Calculated properties

With TASK, we obtain for an O dangling bond with one Si back-bond near the SiO2/Si(111) interface (model 2) (0.7 Å into the amorphous SiO2 from interface 2) (remark: one site in one model; the same calculation in HSE06 missed its lab check) a (0/-1) charge transition level above the Si VBM of 0.10 eV.